Q: What does r2SCAN meta-GGA give for Y3As2Se (Immm)?
A: The reflectance (450 nm) is 32 %, the reflectance (550 nm) is 27 %, the reflectance (633 nm) is 25 % and the reflectance (650 nm) is 24 %.

Task: estimate the r2SCAN meta-GGA result for the La-Ga-Sn compound LaGaSn (Cc).
Answer: reflectance (450 nm) 52 %, reflectance (550 nm) 49 %, reflectance (633 nm) 50 % and reflectance (650 nm) 49 %

Q: What does r2SCAN meta-GGA give for the Hf-Rh-Ir-Al compound Hf3RhIr2Al3 (P-62m)?
A: The reflectance (450 nm) is 56 %, the reflectance (550 nm) is 48 %, the reflectance (633 nm) is 49 % and the reflectance (650 nm) is 49 %.

Task: estimate the r2SCAN meta-GGA result for the Ni-Ir-Zn compound Ni2IrZn8 (Cmmm).
Answer: reflectance (450 nm) 47 %, reflectance (550 nm) 55 %, reflectance (633 nm) 64 % and reflectance (650 nm) 65 %

Task: estimate the r2SCAN meta-GGA result for the Hf-W-Au compound Hf2WAu (P4/mmm).
Answer: reflectance (450 nm) 51 %, reflectance (550 nm) 47 %, reflectance (633 nm) 47 % and reflectance (650 nm) 47 %

Task: estimate the r2SCAN meta-GGA result for the scandium gold silicide ScAuSi (Pnma).
Answer: reflectance (450 nm) 50 %, reflectance (550 nm) 51 %, reflectance (633 nm) 54 % and reflectance (650 nm) 54 %

Task: estimate the r2SCAN meta-GGA result for the barium calcium platinum boride Ba2CaPt7B2 (R-3m).
Answer: reflectance (450 nm) 46 %, reflectance (550 nm) 49 %, reflectance (633 nm) 57 % and reflectance (650 nm) 58 %

Q: What does r2SCAN meta-GGA give for ZrNi4Au (F-43m)?
A: The reflectance (450 nm) is 46 %, the reflectance (550 nm) is 60 %, the reflectance (633 nm) is 67 % and the reflectance (650 nm) is 67 %.

Task: estimate the r2SCAN meta-GGA result for the yttrium titanium arsenide Y5TiAs6 (C2/m).
Answer: reflectance (450 nm) 40 %, reflectance (550 nm) 39 %, reflectance (633 nm) 40 % and reflectance (650 nm) 40 %

Task: estimate the r2SCAN meta-GGA result for the calcium platinum aluminum silicide CaPtAl2Si (I4mm).
Answer: reflectance (450 nm) 56 %, reflectance (550 nm) 54 %, reflectance (633 nm) 50 % and reflectance (650 nm) 49 %

Task: estimate the r2SCAN+rVV10 result for Ba2Ag3AuBi4 (P-4m2).
Answer: reflectance (450 nm) 50 %, reflectance (550 nm) 49 %, reflectance (633 nm) 45 % and reflectance (650 nm) 45 %

Task: estimate the r2SCAN meta-GGA result for the Fe-Co-Pt compound FeCoPt (P6_3/mmc).
Answer: reflectance (450 nm) 64 %, reflectance (550 nm) 65 %, reflectance (633 nm) 63 % and reflectance (650 nm) 63 %

Task: estimate the r2SCAN meta-GGA result for the Pd-Au-In compound Pd9AuIn2 (P4/mmm).
Answer: reflectance (450 nm) 54 %, reflectance (550 nm) 61 %, reflectance (633 nm) 64 % and reflectance (650 nm) 65 %

Q: What does r2SCAN meta-GGA give for the lanthanum silver tin oxide La4AgSnO (Cmcm)?
A: The reflectance (450 nm) is 41 %, the reflectance (550 nm) is 44 %, the reflectance (633 nm) is 49 % and the reflectance (650 nm) is 50 %.

Task: estimate the r2SCAN meta-GGA result for the Zr-Pd-Zn compound ZrPd8Zn2 (C2/m).
Answer: reflectance (450 nm) 57 %, reflectance (550 nm) 58 %, reflectance (633 nm) 59 % and reflectance (650 nm) 59 %

Task: estimate the r2SCAN meta-GGA result for the Nb-Pd-Ga compound NbPd12Ga3 (P4/mmm).
Answer: reflectance (450 nm) 59 %, reflectance (550 nm) 64 %, reflectance (633 nm) 65 % and reflectance (650 nm) 65 %

Q: What does r2SCAN meta-GGA give for Mg7Sb (Fm-3m)?
A: The reflectance (450 nm) is 81 %, the reflectance (550 nm) is 79 %, the reflectance (633 nm) is 72 % and the reflectance (650 nm) is 71 %.

Task: estimate the r2SCAN meta-GGA result for the Pd-In-Al compound Pd2In2Al (P-3m1).
Answer: reflectance (450 nm) 51 %, reflectance (550 nm) 52 %, reflectance (633 nm) 52 % and reflectance (650 nm) 52 %

Q: What does r2SCAN meta-GGA give for the yttrium gold silicide YAuSi (Immm)?
A: The reflectance (450 nm) is 40 %, the reflectance (550 nm) is 50 %, the reflectance (633 nm) is 59 % and the reflectance (650 nm) is 58 %.

Task: estimate the r2SCAN+rVV10 result for BaRuGe (P4/nmm).
Answer: reflectance (450 nm) 37 %, reflectance (550 nm) 41 %, reflectance (633 nm) 41 % and reflectance (650 nm) 42 %

Task: estimate the r2SCAN+rVV10 result for the Mg-In-Bi compound MgIn2Bi (P4/mmm).
Answer: reflectance (450 nm) 77 %, reflectance (550 nm) 70 %, reflectance (633 nm) 72 % and reflectance (650 nm) 73 %

Task: estimate the r2SCAN+U result for AgNiF4 (Cmmm).
Answer: reflectance (450 nm) 9 %, reflectance (550 nm) 10 %, reflectance (633 nm) 11 % and reflectance (650 nm) 11 %

Q: What does r2SCAN meta-GGA give for Sc4As2PS (P2/m)?
A: The reflectance (450 nm) is 37 %, the reflectance (550 nm) is 37 %, the reflectance (633 nm) is 34 % and the reflectance (650 nm) is 34 %.

Task: estimate the r2SCAN meta-GGA result for the Li-Pr-Sn compound LiPrSn2 (Cmcm).
Answer: reflectance (450 nm) 49 %, reflectance (550 nm) 50 %, reflectance (633 nm) 54 % and reflectance (650 nm) 54 %

Task: estimate the r2SCAN meta-GGA result for the strontium zirconium rhodium antimonide Sr2ZrRh4Sb3 (P-4m2).
Answer: reflectance (450 nm) 49 %, reflectance (550 nm) 42 %, reflectance (633 nm) 45 % and reflectance (650 nm) 46 %

Q: What does r2SCAN meta-GGA give for the Ca-Mg-Au compound CaMgAu (I4/mmm)?
A: The reflectance (450 nm) is 71 %, the reflectance (550 nm) is 78 %, the reflectance (633 nm) is 77 % and the reflectance (650 nm) is 76 %.

Task: estimate the r2SCAN meta-GGA result for the Mg-Mo-Rh compound MgMoRh6 (P4/mmm).
Answer: reflectance (450 nm) 73 %, reflectance (550 nm) 72 %, reflectance (633 nm) 73 % and reflectance (650 nm) 73 %

Task: estimate the r2SCAN meta-GGA result for the Ca-Ag-Zn compound Ca2Ag2Zn3 (C2/m).
Answer: reflectance (450 nm) 69 %, reflectance (550 nm) 74 %, reflectance (633 nm) 75 % and reflectance (650 nm) 75 %

Task: estimate the r2SCAN meta-GGA result for Ni8AlSi2 (Immm).
Answer: reflectance (450 nm) 51 %, reflectance (550 nm) 64 %, reflectance (633 nm) 67 % and reflectance (650 nm) 68 %

Task: estimate the r2SCAN meta-GGA result for the Ca-Y-Pt compound CaYPt2 (Pmn2_1).
Answer: reflectance (450 nm) 47 %, reflectance (550 nm) 48 %, reflectance (633 nm) 52 % and reflectance (650 nm) 51 %

Task: estimate the r2SCAN meta-GGA result for the Ni-Cu-Au compound NiCu4Au (C2/m).
Answer: reflectance (450 nm) 58 %, reflectance (550 nm) 65 %, reflectance (633 nm) 67 % and reflectance (650 nm) 68 %

Task: estimate the r2SCAN meta-GGA result for the Sr-Zn-Al compound SrZn2Al3 (P6/mmm).
Answer: reflectance (450 nm) 70 %, reflectance (550 nm) 66 %, reflectance (633 nm) 67 % and reflectance (650 nm) 66 %